We ran r²SCAN+rVV10 on ThOs2SiC in Cmcm and found that its modulus of elasticity in shear is 95 GPa and its Young's modulus is 251 GPa.
We ran r²SCAN+rVV10 on Zr6ON2 in Pnnm, No. 58 and found that its modulus of elasticity in shear is 95 GPa and its Young's modulus is 239 GPa.
When Zr2Co2Pb in Cmmm is calculated with DFT (r2SCAN), the modulus of elasticity in shear is 53 GPa and the Young's modulus is 136 GPa.
We ran DFT (r2SCAN) on Ge5F12 in P21/c, No. 14 and found that its modulus of elasticity in shear is 12 GPa and its Young's modulus is 28 GPa.